{"compound": "Mn3NiSe6", "space_group": "R-3, rhombohedral", "method": "r²SCAN", "remark": "doubtful: it includes the strain energy of another functional's geometry", "ΔE_mix vs. R-3 Ni2Se3 and R-3 Mn2Se3 [meV per atom]": -46.07}